DFT results

compound & space group & case & theory & result \\
\hline
Ni2CuAl5 & R3m & (11-20) surface, 5.6 Å film & HSE03 & WF 4.29 eV \\
famatinite-type Cu$_3$AsSe$_4$ & - & - & optB86b-vdW & DOS within ~0.4 eV of E$_F$ 0.390 states/eV per atom \\